Calculated properties

an O vacancy near the interface of amorphous HfO2 on monolayer WSe2, 2.0 Å into the amorphous HfO2 from interface 1, total charge +2, reaction: H in the O vacancy + H on a nearby anion → the vacancy + H2
functional: HISS
remark: one path at one site in one model; an end point may not be fully relaxed; not checked against measurements
reverse barrier: 0.31 eV